Computed values

Zr2N (zirconium nitride) [I41/amd]
functional: hybrid DFT (HSE06)
density of states within about 0.2 eV of the Fermi energy: 0.316 states/eV per atom